Bi3In2Ba3Sb [Cm] / AM05 / N(E) within ~0.4 eV of E_F 0.261 states/eV per atom
GaNi4Zr [F-43m], Cd substituting for Ga (Cd_Ga), on 1 of 4 sublattice sites / HSE06 / N(E) within ~0.4 eV of E_F 0.556 states/eV per atom
Zr4SiC2 [P21/m] / HSE06 / N(E) within ~0.4 eV of E_F 0.369 states/eV per atom
Al5Cu2NiRu6 [P4mm] / LAK / N(E) within ~0.4 eV of E_F 0.869 states/eV per atom
scandium monogermanide [Cmcm], As substituting for Ge (As_Ge), As doping level: 7.14% / r2SCAN / N(E) within ~0.4 eV of E_F 0.457 states/eV per atom
Si2CGe [Cm], neutral Ge on the Si site (Ge_Si) (site 8 of 8), simulation box of 48 atoms / r2SCAN / N(E) within ~0.4 eV of E_F 0.147 states/eV per atom
TlFe2Se2 [I4/mmm] / MGGAC / N(E) within ~0.4 eV of E_F 0.548 states/eV per atom / spin polarisation of the electronic states near the Fermi level -91.29 % / largest on-site spin moment 3.290 Bohr magnetons
Pt5IrLa8 [I-4], neutral vacancy on the La sublattice (V_La) (next to 3 Pt), simulation box of 28 atoms / HSE06 / N(E) within ~0.4 eV of E_F 0.590 states/eV per atom
AuBa3 [Cmcm], neutral H in an interstitial position (H_i), simulation box of 24 atoms / HSE06 / N(E) within ~0.4 eV of E_F 0.944 states/eV per atom
Al4NiCoIr2 [P4/mmm], Ag substituting for Ni (Ag_Ni), on 1 of 4 sublattice sites / r2SCAN+rVV10 / N(E) within ~0.4 eV of E_F 0.295 states/eV per atom / spin polarisation of the electronic states near the Fermi level 19.85 % / total spin magnetic moment of the cell 3.34 Bohr magnetons / largest on-site spin moment 1.091 Bohr magnetons
Ir3MgSr2Sb4 [P-4m2] / PBEsol / N(E) within ~0.4 eV of E_F 0.515 states/eV per atom
In2BPAs2 [Imm2], neutral As-on-P antisite, 30-atom cell / r2SCAN / N(E) within ~0.4 eV of E_F 0.062 states/eV per atom
Rh2Zr [Pnma] / PBEsol / N(E) within ~0.4 eV of E_F 0.703 states/eV per atom / arithmetic mean of the Voigt and Reuss shear moduli 59.68 GPa / polycrystalline Young's modulus (Hill) 163.4 GPa / ν_H 0.369 / longitudinal sound velocity v_l (polycrystalline) 5.244 km s⁻¹ / speed of sound (shear waves, polycrystal) 2.387 km s⁻¹
Al5AgNiRhCo2 [Amm2] / SCAN / N(E) within ~0.4 eV of E_F 0.380 states/eV per atom
TiPdNi4 [F-43m] / HSE12s / N(E) within ~0.4 eV of E_F 0.489 states/eV per atom
Co3MoTi4 [P4/mmm], Sc substituting for Ti (Sc_Ti) (next to 4 Co, 4 Mo and 6 Ti), on 1 of 16 sublattice sites / r2SCAN+rVV10 / N(E) within ~0.4 eV of E_F 0.945 states/eV per atom
GaAg2Au2 [C2/c] / HSEsol / N(E) within ~0.4 eV of E_F 0.255 states/eV per atom
In2Ti3Se6 [C2/m] / v2-sregTM / N(E) within ~0.4 eV of E_F 0.575 states/eV per atom
Ba2ZrFeO6 [I4/mmm], neutral N interstitial, 30-atom cell / HSE06 / N(E) within ~0.4 eV of E_F 0.068 states/eV per atom / spin polarisation of the electronic states near the Fermi level 84.68 % / total spin magnetic moment of the cell 13 Bohr magnetons / largest on-site spin moment 4.083 Bohr magnetons
Ti5NbSi6 [Immm], As substituting for Si (As_Si) (site 1 of 3), on 1 of 12 sublattice sites / optB88-vdW / N(E) within ~0.4 eV of E_F 0.603 states/eV per atom
RuVTi [I4mm], W substituting for Ti (W_Ti), on 1 of 9 sublattice sites / PBEsol / N(E) within ~0.4 eV of E_F 0.542 states/eV per atom
Al6Cu6Ti [C2/m], Pb substituting for Al (Pb_Al) (site 2 of 3), on 1 of 12 sublattice sites / HSE06 / N(E) within ~0.4 eV of E_F 0.231 states/eV per atom
V2TaMoS8 [Pmm2], I substituting for S (site 4 of 4), 1 in 16 / r2SCAN+rVV10 / N(E) within ~0.4 eV of E_F 0.349 states/eV per atom / spin polarisation of the electronic states near the Fermi level -13.73 % / total spin magnetic moment of the cell 3.076 Bohr magnetons / largest on-site spin moment 1.023 Bohr magnetons
Pd3Zr2Te10 [P-1], neutral vacancy on the Te sublattice (V_Te) (site 1 of 5), simulation box of 30 atoms / HSE06+D3(BJ) (remark: doubtful: the average over energy may be far from the value at the Fermi level itself, and can even change the other way) / N(E) within ~0.4 eV of E_F 0.314 states/eV per atom
NiZrHf2 [P4/mmm], Ti substituting for Hf (Ti_Hf), on 1 of 16 sublattice sites / PBEsol / N(E) within ~0.4 eV of E_F 0.916 states/eV per atom
HfRhPtAl [I-4m2], Si substituting for Al, 1 in 8 / HSE06 / N(E) within ~0.4 eV of E_F 0.282 states/eV per atom
CoScH3 [Cmcm], neutral H self-interstitial (H_i), simulation box of 40 atoms / LDA / N(E) within ~0.4 eV of E_F 0.314 states/eV per atom / total spin magnetic moment of the cell 0.000 Bohr magnetons / largest on-site spin moment 0.000 Bohr magnetons
Sn4CdZnCu6O12 [I4mm] / BEEF-vdW / N(E) within ~0.4 eV of E_F 0.390 states/eV per atom
InZnBa2 [I4/mmm] / LDA / N(E) within ~0.4 eV of E_F 0.721 states/eV per atom
WMoY5S12 [C2] / r2SCAN (remark: doubtful: a missing or small moment may come from starting with too little spin, or none) / N(E) within ~0.4 eV of E_F 0.149 states/eV per atom / Y5Mo2S12–Y5W2S12 mixing energy (C2/m endmembers as reference) -9.275 meV/atom
CaYAuGe [F-43m], Ga substituting for Ge, 1 in 8 / AM05 / N(E) within ~0.4 eV of E_F 0.339 states/eV per atom
monoclinic BaBiO3 [C2/m], Mo substituting for Bi (site 1 of 2), 1 in 6 / PBEsol / N(E) within ~0.4 eV of E_F 0.102 states/eV per atom